When Sc2InAlN4 [P2/m, #10] (uniaxial strain ε = +1.2% along [100]) is calculated with PET-OMAD-S (machine-learned potential), the mean atomic volume is 10.9 Å³/atom.

When Nb4ZnAlC2 [P-6m2, #187] is calculated with HSEsol, the mean atomic volume is 14.2 Å³/atom.